When aqueous [Ce(C5HF6O2)(H2O)6]²⁺ (square antiprismatic, doublet, ligand bound by 2 carbonyl O; ligand, in any protonation state: hexafluoroacetylacetonate) is calculated with ωB97M-V/SMD//B3LYP-D4 with no outer waters, the Wiberg index for Ce bonding to the carbonyl O of the ligand is 0.38, the WBI_min(Ce–OH2) is 0.30 and the maximum Ce–OH₂ Wiberg bond index is 0.32.